Calculated properties

ScVO2(SeO3)2 (P2_1/c), Sc_i defect
functional: r²SCAN with HSE06 band edges
remark: further charges may be stable
unpaired electrons (charge +2): 1

K2Zn(H2P2O7)2·2H2O (P-1), H vacancy, site 2i at 0.45 0.23 0.43
functional: r²SCAN with HSE06 band edges
unpaired electrons (charge +1): 0.00
unpaired electrons (charge 0): 1
unpaired electrons (charge -1): 0.00

titanite-type CaAlSiO4F, Va_Si defect
functional: r²SCAN with HSE06 band edges
unpaired electrons (charge +4): 4